According to r²SCAN+rVV10, a Cl atom (in Cl3Ge; bonded to Ge; accepting an H bond from O; one of 3 alike) of reacted GeCl4 (split into Cl3Ge (on Si) and Cl (on Si)) on Si(100)-(2×1), with one OH and one H on each dimer, and every OH on the same side of the row (coverage 0.85 per nm²) (remark: the surface is metastable, as it has a lower form; includes a rearrangement of the slab; other products may be lower) has a bond length d(Cl-Ge) of 2.17 Å, a H···acceptor distance of the hydrogen bond accepted from O of 2.22 Å and a height above the topmost non-hydrogen atom of the adsorbate-free surface of 1.4 Å.